compound  symmetry  case  functional  result
zirconium mononitride  P6_3/mmc  +1% [0001] uniaxial strain  LDA+SOC  DOS near E_F (about ±0.2 eV) 0.406 states/eV per atom; average v_F 4.477 10⁵ m/s
molybdenum phosphide  P-6m2  -  RPBE+SOC  DOS near E_F (about ±0.2 eV) 0.384 states/eV per atom; average v_F 6.263 10⁵ m/s
Zr2InC MAX phase  -  -  PBEsol  DOS near E_F (about ±0.2 eV) 0.283 states/eV per atom
SrScB4C4  P4/m  -1% [110] uniaxial strain  PBE  DOS near E_F (about ±0.2 eV) 0.114 states/eV per atom